Calculated properties

non-crystalline InGaZnO$_{4}$, O atom (bonded to 3 Ga; 2.83 Å from the defect) at an O vacancy holding one H (charge +1; as H on metal; the missing O was bonded to 2 Ga and 1 Zn; nearest metals Ga at 1.9 Å, Zn at 2.4 Å, Ga at 2.9 Å, Ga at 3.0 Å and In at 3.5 Å) | DFT-r2SCAN (remark: not checked against measurements; a learned potential made the glass; without the cell's charged background, about 0.2 eV higher per unit of positive charge; with the core hole its sign may differ) | initial-state contribution to the O 1s binding energy shift from the average over O atoms in the defect-free film 0.08 eV | O 1s binding energy shift without final-state effects, relative to the same atom in the absence of the defect -0.05 eV
a-InGaZnO (In:Ga:Zn = 2:1:1), O atom (bonded to 3 In; to 3 In and 1 Zn without the defect; 3.32 Å from the defect) at an O vacancy holding one H (charge -1; as H on metal; the missing O was bonded to 3 In and 1 Zn; nearest metals Zn at 1.8 Å, In at 2.2 Å, In at 2.7 Å, In at 2.8 Å and In at 3.4 Å) | DFT-r2SCAN (remark: not checked against measurements; a learned potential made the glass; it may ionize in a larger cell; metals trap two of the electrons, and in HSE06 such forms are almost never as stable as charge +1; without the cell's charged background, about 0.2 eV higher per unit of positive charge; with the core hole its sign may differ) | initial-state contribution to the O 1s binding energy shift from the average over O atoms in the defect-free film -0.30 eV | O 1s binding energy shift without final-state effects, relative to the same atom in the absence of the defect -0.41 eV